Calculated properties

r²SCAN run on InGaZnO4 (amorphous, low density, 4.75 g/cm³), O atom (bonded to 1 In, 1 Ga and 2 Zn; 2.98 Å from the defect) at an O vacancy holding one H (charge -1; as H on metal; the missing O was bonded to 2 In and 1 Zn; nearest metals In at 1.4 Å, In at 2.4 Å, Zn at 2.6 Å, Ga at 3.1 Å and In at 3.7 Å) (remark: such values missed their lab check; a learned potential made the glass; metals trap two of the electrons, and in HSE06 such forms are almost never as stable as charge +1) finished: C_Q(¹⁷O) = 2.26 MHz, quadrupole asymmetry parameter η = 0.72
PBEsol on r2SCAN+rVV10 geometries run on Ca in place of Ga at the 180° domain wall on (21-30) in wurtzite GaN, an IDB* with a kink every 2½ cells, whose step moves those kinks, charge -1, one defect per 87 Å² of wall (remark: not checked against measurements; uncorrected for its images' field, which can attract the wall) finished: defect–domain-wall binding energy (positive = attractive) = 0.190 eV, energy difference between the two domains (absolute value) = 0.000 eV